Relaxed structures from a DFT study of Cd on Ga's site at the Sb core of the 90° Shockley partial in GaSb (F-43m)

They can include metastable forms and reference structures, such as a clean host or a free molecule. Learned potentials proposed many of the starting structures, and made any amorphous part.

The defect in the dipole's cell (CdGa287Sb288, charge -1), relaxed in r2SCAN:
576
Lattice="21.2393 -21.3152 0.0118 23.7565 21.3152 -0.032 0 0 17.3492" pbc="T T T"
Sb 22.119 -18.206 0.012
Ga 24.595 -17.307 0.01
Sb 24.49 -14.651 0.007
Sb 16.971 -14.638 0.011
Ga 19.481 -13.751 0.014
Sb 11.88 -11.092 0.022
Sb 19.44 -11.09 0.011
Ga 21.949 -10.209 0.007
Sb 21.964 -7.549 0.015
Ga 24.467 -6.659 0.014
Ga 31.942 -6.719 0.038
Ga 9.302 -6.615 0.017
Ga 16.981 -6.648 0
Sb 31.962 -4.06 0.002
Sb 9.212 -3.952 0.018
Sb 24.612 -3.998 0.003
Ga 4.146 -3.099 0.018
Ga 19.659 -3.111 -0.001
Sb 20.015 -0.464 0
Ga 1.226 0.45 0.035
Sb 22.857 3.101 -0.005
Sb 38.347 3.063 0.007
Sb 15.519 3.229 -0.005
Ga 25.381 4.01 -0.005
Ga 40.843 4.017 -0.008
Ga 17.997 4.052 -0.001
Sb 33.095 6.615 0.026
Sb 18.067 6.684 0.002
Sb 25.5 6.668 -0.003
Ga 35.626 7.528 -0.004
Ga 20.55 7.563 -0.005
Ga 28.02 7.554 0.002
Sb 13.138 10.149 -0.003
Sb 20.575 10.209 0
Sb 28.062 10.217 -0.002
Ga 15.612 11.041 0.03
Ga 23.06 11.109 -0.009
Ga 30.579 11.103 0.012
Sb 23.026 13.765 -0.011
Sb 30.555 13.772 -0.005
Ga 18.08 14.57 -0.002
Ga 25.515 14.66 -0.013
Sb 25.408 17.316 -0.019
Ga 20.398 18.181 -0.016
Sb 3.77 -0.444 0.099
Ga 8.6 0.433 0.077
Ga 33.07 3.923 0.075
Sb 15.62 13.678 0.087
Ga 34.461 -3.27 0.182
Ga 14.951 0.67 0.339
Sb 34.984 -0.687 0.697
Ga 12.661 0.662 1.337
Sb 37.622 -0.66 1.92
Sb 13.227 -3.859 2.001
Sb 11.879 3.152 2.021
Sb 30.629 -11.095 2.139
Ga 13.17 -6.546 2.093
Ga 15.859 -3.05 2.139
Sb 31.103 -0.498 2.119
Ga 26.284 0.458 2.09
Ga 42.509 0.471 2.142
Ga 7.032 4.059 2.12
Ga 14.295 4.131 2.136
Ga 9.421 7.595 2.093
Ga 24.119 18.197 2.148
Sb 18.387 -18.192 2.18
Ga 20.877 -17.293 2.182
Sb 20.753 -14.641 2.177
Sb 28.193 -14.618 2.15
Ga 15.654 -13.795 2.181
Ga 23.247 -13.754 2.173
Sb 15.647 -11.107 2.172
Sb 23.202 -11.099 2.17
Ga 33.134 -10.293 2.158
Ga 10.62 -10.158 2.194
Ga 18.172 -10.209 2.182
Ga 25.694 -10.202 2.168
Sb 33.119 -7.667 2.185
Sb 25.715 -7.551 2.168
Sb 10.632 -7.461 2.18
Sb 18.202 -7.537 2.19
Ga 20.728 -6.66 2.183
Ga 28.216 -6.68 2.15
Sb 5.456 -3.963 2.195
Sb 20.865 -3.997 2.184
Sb 28.305 -4.02 2.159
Ga 38.001 -3.277 2.167
Ga 30.803 -3.161 2.175
Ga 23.395 -3.096 2.167
Ga 7.964 -3.016 2.23
Sb 16.416 -0.437 2.239
Sb 23.731 -0.445 2.151
Ga 18.907 0.442 2.2
Ga 5.084 0.461 2.249
Sb 4.596 3.104 2.168
Sb 19.151 3.097 2.169
Sb 26.637 3.107 2.153
Ga 36.929 3.859 2.169
Ga 21.647 3.998 2.167
Ga 29.205 3.978 2.164
Sb 36.881 6.569 2.157
Sb 14.362 6.737 2.176
Sb 21.765 6.653 2.164
Sb 29.292 6.652 2.165
Ga 31.837 7.513 2.208
Ga 16.852 7.554 2.176
Ga 24.261 7.563 2.165
Sb 16.862 10.185 2.19
Sb 24.306 10.222 2.163
Sb 31.866 10.207 2.18
Ga 19.336 11.082 2.172
Ga 26.808 11.122 2.163
Sb 19.312 13.729 2.178
Sb 26.791 13.784 2.158
Ga 21.778 14.636 2.165
Ga 29.297 14.688 2.166
Sb 21.653 17.288 2.15
Sb 23.772 20.855 2.16
Ga 35.595 -6.822 2.279
Sb 34.284 3.01 2.294
Sb 35.557 -4.188 2.374
Sb 7.675 -0.354 2.414
Ga 33.548 0.44 2.613
Sb 12.671 -0.38 3.87
Ga 12.081 -2.973 4.226
Sb 41.224 -0.465 4.247
Ga 29.873 0.447 4.24
Ga 38.647 0.446 4.203
Ga 10.675 4.109 4.219
Sb 10.658 6.736 4.248
Sb 22.129 -18.201 4.35
Sb 16.969 -14.652 4.343
Sb 24.484 -14.653 4.342
Ga 19.481 -13.762 4.343
Ga 26.963 -13.763 4.335
Sb 19.446 -11.101 4.341
Sb 26.91 -11.118 4.334
Ga 14.389 -10.158 4.329
Ga 21.956 -10.216 4.339
Ga 29.395 -10.25 4.318
Sb 21.987 -7.557 4.338
Sb 29.38 -7.618 4.329
Sb 14.402 -7.464 4.302
Ga 31.885 -6.855 4.333
Ga 24.493 -6.661 4.335
Sb 31.877 -4.235 4.328
Sb 24.611 -4.003 4.33
Ga 19.62 -3.086 4.347
Ga 27.119 -3.113 4.326
Sb 27.385 -0.456 4.302
Ga 1.248 0.462 4.329
Sb 15.445 3.08 4.274
Sb 22.869 3.104 4.333
Sb 38.315 3.093 4.321
Sb 8.207 3.23 4.323
Ga 17.927 3.976 4.333
Ga 25.395 4.008 4.323
Ga 40.839 4.003 4.308
Sb 18.043 6.629 4.34
Sb 25.515 6.673 4.327
Ga 20.529 7.526 4.333
Ga 35.625 7.509 4.336
Ga 13.134 7.592 4.335
Ga 28.034 7.573 4.326
Sb 13.123 10.213 4.34
Sb 20.569 10.178 4.332
Sb 28.086 10.245 4.327
Ga 23.051 11.092 4.334
Ga 30.609 11.152 4.338
Sb 23.029 13.748 4.329
Sb 30.62 13.84 4.329
Ga 18.061 14.591 4.347
Ga 25.512 14.646 4.326
Sb 25.387 17.301 4.318
Ga 20.407 18.197 4.315
Ga 24.605 -17.301 4.351
Sb 11.878 -11.105 4.355
Ga 16.947 -6.609 4.353
Ga 9.387 -6.493 4.358
Sb 39.216 -4.076 4.362
Sb 17.045 -3.937 4.362
Sb 9.413 -3.784 4.359
Ga 4.115 -3.111 4.351
Sb 3.757 -0.453 4.352
Sb 19.991 -0.441 4.422
Ga 15.16 0.415 4.39
Ga 22.542 0.453 4.358
Sb 30.431 3.066 4.357
Sb 33.088 6.596 4.407
Ga 15.623 11.027 4.365
Sb 15.612 13.655 4.409
Ga 34.289 -3.296 4.544
Ga 33.053 3.898 4.469
Ga 8.791 0.663 4.689
Sb 33.799 -0.699 5.069
Ga 11.073 0.651 5.692
Sb 31.147 -0.672 6.261
Sb 37.66 -0.509 6.436
Ga 42.489 0.455 6.42
Sb 11.82 3.139 6.368
Ga 9.433 7.578 6.439
Sb 18.359 -18.205 6.514
Ga 20.857 -17.308 6.517
Sb 20.74 -14.651 6.517
Sb 28.191 -14.61 6.521
Ga 23.237 -13.767 6.514
Ga 15.701 -13.744 6.51
Sb 15.67 -11.073 6.493
Sb 23.191 -11.111 6.511
Sb 30.634 -11.101 6.487
Ga 33.125 -10.256 6.519
Ga 10.621 -10.164 6.523
Ga 18.192 -10.199 6.506
Ga 25.683 -10.219 6.503
Sb 25.696 -7.57 6.506
Sb 33.112 -7.629 6.511
Sb 10.631 -7.468 6.523
Sb 18.22 -7.537 6.499
Ga 20.742 -6.66 6.499
Ga 28.196 -6.717 6.51
Ga 13.166 -6.551 6.494
Sb 28.255 -4.071 6.504
Sb 5.429 -3.998 6.51
Sb 20.878 -4.002 6.499
Sb 13.216 -3.861 6.482
Ga 30.749 -3.278 6.487
Ga 37.958 -3.177 6.511
Ga 23.407 -3.102 6.501
Ga 7.923 -3.045 6.507
Sb 23.755 -0.454 6.513
Ga 26.263 0.477 6.493
Sb 4.597 3.117 6.51
Sb 19.128 3.087 6.508
Sb 26.618 3.122 6.502
Ga 14.311 3.986 6.455
Ga 21.638 3.985 6.499
Ga 29.165 4.018 6.491
Ga 37.036 3.987 6.527
Ga 7.044 4.071 6.519
Sb 14.34 6.63 6.472
Sb 21.759 6.646 6.503
Sb 29.277 6.68 6.502
Sb 36.947 6.656 6.502
Ga 16.821 7.517 6.506
Ga 24.26 7.547 6.498
Ga 31.815 7.551 6.541
Sb 16.85 10.157 6.528
Sb 24.302 10.207 6.5
Sb 31.857 10.232 6.515
Ga 19.331 11.052 6.499
Ga 26.805 11.102 6.498
Sb 19.321 13.698 6.49
Sb 26.779 13.763 6.495
Ga 21.777 14.642 6.491
Ga 29.282 14.659 6.493
Sb 21.657 17.3 6.488
Ga 24.127 18.209 6.487
Sb 23.799 20.871 6.464
Ga 35.601 -6.811 6.581
Ga 15.812 -3.009 6.556
Sb 7.336 -0.431 6.612
Ga 18.679 0.447 6.583
Ga 4.856 0.456 6.558
Sb 34.516 3.06 6.638
Sb 35.563 -4.178 6.654
Sb 16.075 -0.351 6.741
Ga 35.231 0.483 6.954
Sb 11.072 -0.41 8.202
Ga 30.134 0.471 8.533
Sb 14.442 -7.515 8.639
Ga 11.711 -3.001 8.552
Sb 27.554 -0.458 8.593
Sb 41.382 -0.468 8.626
Ga 38.897 0.432 8.556
Sb 30.469 3.11 8.629
Ga 10.687 4.089 8.557
Sb 10.649 6.714 8.608
Ga 13.144 7.528 8.633
Sb 13.14 10.144 8.636
Ga 18.08 14.567 8.644
Sb 22.119 -18.206 8.688
Ga 24.595 -17.307 8.686
Sb 24.489 -14.651 8.683
Sb 16.97 -14.639 8.684
Ga 19.48 -13.752 8.686
Ga 26.957 -13.715 8.677
Sb 11.879 -11.092 8.695
Sb 19.439 -11.09 8.682
Sb 26.924 -11.074 8.675
Ga 14.404 -10.192 8.668
Ga 21.949 -10.209 8.678
Ga 29.419 -10.203 8.66
Sb 29.433 -7.559 8.68
Sb 21.964 -7.55 8.673
Ga 24.466 -6.66 8.665
Ga 31.94 -6.716 8.672
Ga 9.303 -6.616 8.693
Ga 16.981 -6.648 8.674
Sb 31.958 -4.057 8.702
Sb 39.208 -4.107 8.654
Sb 9.212 -3.952 8.693
Sb 17.107 -3.988 8.669
Sb 24.61 -3.999 8.673
Ga 4.146 -3.099 8.693
Ga 19.659 -3.111 8.675
Ga 27.126 -3.104 8.674
Sb 20.015 -0.464 8.676
Ga 1.226 0.45 8.71
Ga 22.529 0.453 8.659
Sb 8.269 3.108 8.657
Sb 22.857 3.101 8.672
Sb 38.346 3.061 8.681
Sb 15.519 3.229 8.674
Ga 33.072 3.918 8.744
Ga 25.381 4.01 8.671
Ga 40.841 4.016 8.665
Ga 17.997 4.052 8.676
Sb 33.095 6.611 8.697
Sb 18.067 6.684 8.68
Sb 25.5 6.668 8.673
Ga 35.626 7.527 8.669
Ga 20.55 7.563 8.672
Ga 28.02 7.554 8.677
Sb 20.575 10.209 8.677
Sb 28.062 10.217 8.674
Ga 15.613 11.04 8.693
Ga 23.06 11.109 8.668
Ga 30.579 11.103 8.688
Sb 15.621 13.676 8.724
Sb 23.026 13.765 8.666
Sb 30.555 13.772 8.671
Ga 25.515 14.66 8.664
Sb 25.408 17.316 8.656
Ga 20.399 18.181 8.658
Sb 3.77 -0.444 8.774
Ga 8.6 0.432 8.752
Ga 34.459 -3.273 8.873
Ga 14.95 0.671 9.017
Sb 34.98 -0.688 9.378
Ga 12.66 0.663 10.014
Sb 37.621 -0.665 10.594
Sb 33.17 -7.7 10.744
Sb 13.229 -3.858 10.677
Sb 11.879 3.154 10.697
Sb 28.192 -14.621 10.827
Ga 23.241 -13.759 10.847
Sb 15.649 -11.105 10.846
Sb 23.195 -11.104 10.842
Sb 30.632 -11.085 10.826
Ga 33.149 -10.297 10.795
Ga 25.685 -10.205 10.846
Sb 25.682 -7.553 10.824
Ga 28.173 -6.688 10.839
Ga 13.173 -6.546 10.769
Sb 28.312 -4.025 10.835
Ga 37.991 -3.284 10.841
Ga 23.398 -3.1 10.842
Ga 15.861 -3.047 10.816
Sb 31.1 -0.466 10.781
Sb 23.735 -0.448 10.825
Ga 26.287 0.457 10.768
Ga 42.505 0.469 10.816
Sb 4.595 3.101 10.844
Sb 19.151 3.099 10.847
Sb 26.639 3.106 10.827
Ga 36.931 3.863 10.842
Ga 21.647 3.999 10.844
Ga 29.208 3.975 10.835
Ga 7.031 4.058 10.794
Ga 14.29 4.146 10.808
Sb 29.294 6.649 10.837
Sb 36.883 6.573 10.831
Sb 21.763 6.655 10.841
Sb 14.351 6.754 10.845
Ga 9.418 7.606 10.77
Ga 16.845 7.561 10.848
Ga 24.26 7.562 10.841
Sb 24.304 10.222 10.84
Ga 19.326 11.086 10.845
Ga 26.807 11.12 10.84
Sb 19.291 13.732 10.845
Sb 26.788 13.783 10.836
Ga 21.762 14.634 10.837
Ga 29.295 14.687 10.842
Sb 21.649 17.287 10.826
Ga 24.116 18.193 10.822
Sb 23.768 20.851 10.832
Sb 18.383 -18.194 10.854
Ga 20.873 -17.296 10.857
Sb 20.748 -14.644 10.85
Ga 15.656 -13.794 10.855
Ga 10.621 -10.158 10.868
Ga 18.174 -10.209 10.855
Sb 10.634 -7.46 10.855
Sb 18.207 -7.537 10.861
Ga 35.606 -6.835 10.918
Ga 20.735 -6.661 10.852
Sb 5.455 -3.964 10.87
Sb 20.868 -3.998 10.857
Ga 30.801 -3.119 10.872
Ga 7.963 -3.017 10.906
Sb 16.416 -0.433 10.918
Ga 18.908 0.443 10.877
Ga 5.082 0.459 10.925
Ga 31.839 7.511 10.881
Sb 16.851 10.192 10.864
Sb 31.867 10.206 10.854
Sb 34.288 3.019 10.965
Sb 35.552 -4.198 11.06
Sb 7.674 -0.354 11.089
Ga 33.547 0.454 11.292
Sb 12.67 -0.378 12.545
Ga 12.081 -2.972 12.9
Sb 41.22 -0.467 12.921
Ga 38.643 0.447 12.878
Ga 29.878 0.455 12.919
Sb 15.438 3.095 12.95
Ga 10.673 4.115 12.894
Sb 10.656 6.742 12.923
Sb 22.12 -18.211 13.024
Ga 24.595 -17.315 13.025
Sb 16.967 -14.652 13.018
Sb 24.467 -14.671 13.017
Ga 19.48 -13.763 13.018
Ga 26.943 -13.787 13.01
Sb 26.883 -11.152 13.008
Sb 11.88 -11.103 13.029
Sb 19.445 -11.103 13.016
Ga 29.347 -10.251 12.991
Ga 14.393 -10.156 13.004
Ga 21.954 -10.219 13.014
Sb 21.983 -7.559 13.013
Sb 29.271 -7.648 13.003
Sb 14.408 -7.463 12.977
Cd 31.884 -6.921 13.001
Ga 24.487 -6.664 13.009
Ga 16.955 -6.609 13.027
Ga 9.387 -6.493 13.033
Sb 31.87 -4.184 12.99
Sb 39.21 -4.076 13.038
Sb 24.615 -4.007 13.005
Sb 17.048 -3.937 13.036
Sb 9.413 -3.784 13.034
Ga 4.112 -3.114 13.026
Ga 19.625 -3.089 13.022
Ga 27.124 -3.116 13
Sb 3.754 -0.456 13.026
Sb 27.392 -0.458 12.977
Ga 22.547 0.45 13.033
Ga 1.243 0.453 13.003
Sb 22.872 3.102 13.007
Sb 30.434 3.073 13.033
Sb 38.313 3.095 12.995
Sb 8.207 3.231 12.997
Ga 17.924 3.982 13.008
Ga 25.398 4.006 12.998
Ga 40.837 4.002 12.983
Sb 18.034 6.636 13.015
Sb 25.516 6.671 13.002
Ga 20.522 7.531 13.008
Ga 35.628 7.512 13.011
Ga 13.127 7.615 13.009
Ga 28.037 7.568 13.001
Sb 13.108 10.235 13.014
Sb 20.559 10.183 13.007
Sb 28.087 10.24 13.002
Ga 15.61 11.035 13.04
Ga 23.043 11.092 13.008
Ga 30.61 11.15 13.012
Sb 23.013 13.749 13.004
Sb 30.62 13.839 13.003
Ga 18.041 14.589 13.022
Ga 25.5 14.644 13.001
Sb 25.383 17.299 12.993
Ga 20.401 18.196 12.989
Sb 19.995 -0.442 13.097
Ga 15.157 0.426 13.065
Ga 33.057 3.903 13.143
Sb 33.091 6.599 13.082
Sb 15.591 13.661 13.083
Ga 34.266 -3.268 13.215
Ga 8.79 0.664 13.363
Sb 33.81 -0.668 13.752
Ga 11.073 0.654 14.366
Sb 31.157 -0.644 14.949
Sb 11.819 3.142 15.042
Sb 30.636 -11.088 15.148
Ga 30.752 -3.247 15.133
Sb 37.658 -0.505 15.113
Ga 42.487 0.453 15.094
Ga 14.306 4.003 15.133
Ga 9.429 7.593 15.112
Sb 23.796 20.867 15.14
Sb 18.355 -18.207 15.189
Ga 20.853 -17.311 15.192
Sb 20.735 -14.655 15.192
Sb 28.191 -14.611 15.193
Ga 23.232 -13.771 15.189
Ga 15.704 -13.739 15.185
Sb 15.673 -11.07 15.169
Sb 23.184 -11.115 15.188
Ga 33.137 -10.252 15.228
Ga 10.622 -10.163 15.198
Ga 18.196 -10.197 15.182
Ga 25.674 -10.222 15.174
Sb 25.663 -7.571 15.199
Sb 10.633 -7.467 15.197
Sb 18.226 -7.536 15.177
Ga 20.75 -6.661 15.18
Ga 28.153 -6.725 15.171
Ga 13.168 -6.55 15.167
Sb 28.264 -4.074 15.175
Sb 5.428 -3.999 15.184
Sb 20.882 -4.003 15.175
Sb 13.218 -3.86 15.156
Ga 37.945 -3.176 15.185
Ga 23.412 -3.106 15.175
Ga 7.923 -3.045 15.181
Ga 15.814 -3.008 15.229
Sb 23.76 -0.457 15.189
Ga 4.854 0.454 15.232
Ga 26.269 0.475 15.167
Sb 4.596 3.115 15.184
Sb 19.127 3.088 15.18
Sb 26.621 3.121 15.178
Ga 21.638 3.985 15.171
Ga 29.169 4.014 15.172
Ga 37.04 3.997 15.203
Ga 7.043 4.071 15.194
Sb 21.757 6.646 15.175
Sb 14.329 6.65 15.154
Sb 29.279 6.677 15.18
Sb 36.951 6.664 15.178
Ga 16.814 7.525 15.184
Ga 24.259 7.547 15.171
Ga 31.816 7.551 15.217
Sb 16.839 10.166 15.204
Sb 24.3 10.207 15.172
Sb 31.859 10.232 15.19
Ga 19.322 11.056 15.177
Ga 26.804 11.1 15.171
Sb 19.3 13.702 15.173
Sb 26.776 13.762 15.166
Ga 21.761 14.641 15.17
Ga 29.28 14.658 15.165
Sb 21.653 17.299 15.163
Ga 24.123 18.205 15.162
Sb 33.162 -7.653 15.291
Ga 35.614 -6.821 15.292
Sb 35.554 -4.182 15.314
Sb 7.335 -0.43 15.286
Ga 18.68 0.447 15.255
Sb 34.52 3.079 15.319
Sb 16.076 -0.349 15.412
Ga 35.237 0.509 15.634
Sb 11.072 -0.41 16.875
Ga 11.711 -3.001 17.226
Ga 38.9 0.434 17.229
Ga 30.142 0.467 17.219
Ga 10.687 4.09 17.231
Ga 26.957 -13.714 17.348
Sb 26.924 -11.074 17.345
Ga 14.404 -10.191 17.343
Ga 29.419 -10.202 17.319
Sb 29.434 -7.558 17.331
Sb 14.442 -7.514 17.314
Sb 39.205 -4.105 17.327
Sb 17.107 -3.988 17.342
Ga 27.128 -3.103 17.334
Sb 27.559 -0.457 17.27
Sb 41.384 -0.468 17.303
Ga 22.529 0.453 17.331
Sb 8.269 3.109 17.332
Sb 30.47 3.108 17.317
Sb 10.649 6.715 17.277
Ga 13.143 7.532 17.334
